Lu3YAc4O12 (P-1), start: r²SCAN by G₀W₀@r²SCAN -> lowest direct r2SCAN+G0W0 bandgap 6.25 eV, energy difference between the lowest direct and fundamental quasiparticle gaps (G₀W₀, r²SCAN starting point) 0.00 eV